Formula	Symmetry	Theory	Average volume per atom [Å³ per atom]
Pb2FeBiO6	P4/mmm	DFT-PBEsol	14
InBNP	P-6m2	DFT (LDA)	17